| Crystal | Symmetry | System | Functional | Remark | Result |
|---|---|---|---|---|---|
| initially clean Ge(100)-p(2×2) (asymmetric dimers) with 6.3 Cl/nm² added | - | recoil ejection of GeCl from the surface, GeCl recoiling as a unit along the outward normal, bound to the surface by 3 Ge–Ge bonds, its Ge initially 2.03 Å below the uppermost atom, 1.28 nm² supercell at 0 K | r2SCAN molecular dynamics | not checked against measurements | estimated asymptotic outward kinetic energy of GeCl for an initial recoil energy of 6.591 eV 0.37 eV; estimated asymptotic outward kinetic energy of GeCl for an initial recoil energy of 7.049 eV 1.23 eV |
| HfZrO4 | P21 | Gd(Hf) defect, ordered structure, atoms exchanged with the bulk elements | r2SCAN with HSE06 band edges | the guest's 4f shell is frozen; not checked against measurements | ΔHf (EF = E_VBM + Eg/2) 1.10 eV; thermodynamically stable charge state at EF = E_VBM + Eg/2 -1 e |
| initially bare Ru(0001), after adsorbing 1.3 I per nm² | - | removal of one surface atom as Ru(g), 0.76 nm² cell | RPBE//r2SCAN+rVV10 | not checked against measurements; an upper bound | ΔE_rem (minimum over sites found, any ligands supplied by the surface) 7.34 eV |
| protolytic elimination of CH4 from SiCl(CH3)3 + PH3 to form CH3SiCl(CH3)PH2 in the gas phase | - | - | r2SCAN-D4//ωB97X-D3(BJ) | - | ΔH of reaction at 298 K -19.1 kJ mol⁻¹ |
| amorphous In-Ga-Zn oxide (In:Ga:Zn = 2:1:3) | - | Zn atom (bonded to 3 O; to 4 O without the defect; 2.72 Å from the defect) at an O vacancy (charge +2; the missing O was bonded to 2 In and 2 Zn; nearest metals In at 2.3 Å, In at 2.6 Å, Zn at 2.7 Å, Zn at 3.0 Å and Zn at 3.1 Å) | DFT-r2SCAN | such values missed their lab check; a learned potential made the glass | ⁶⁷Zn NQCC (C_Q) 50.0 MHz; EFG asymmetry parameter η 0.25 |
| wurtzite AlN | P63mc | Ti(Al)-S(N) associate, charge 0, spin 1, about C3v symmetry, nucleus: Al with 4 N at 1.86 to 1.94 Å, 2.72 Å from the atom with the most spin, mean of 3 alike | DFT-HSE06 | - | e²qQ/h of ²⁷Al 2.76 MHz; EFG asymmetry parameter η 0.75; spin density integrated over the atom's Voronoi cell 0.028 electrons; PAW-sphere p spin population of the atom 0.001 electrons; Nd↑ − Nd↓ in the atom's PAW sphere 0.008 electrons |
| interstitial H near the monoclinic ZrO2(001)/amorphous SiO2 interface | - | 0.1 Å into the amorphous SiO2 from interface 1, bonded to 1 O at charge +1, bonded to 1 Si + 1 Zr at charge -1, Fermi level at the VBM of monoclinic ZrO2, against H2 molecules | DFT-r2SCAN | one site in one model; the H stays a proton, with its electrons on the stack's own atoms; a charge may be bound only by the small cell; not checked against measurements | ΔHf (q = 0) 1.59 eV |
| SnF4⁺ + AsH3 + 2e⁻ channel in electron ionization of gas-phase SnF4(AsH3) | - | - | CCSD(T)//ωB97X-D3(BJ) | not checked against measurements | thermochemical threshold at 0 K 14.74 eV |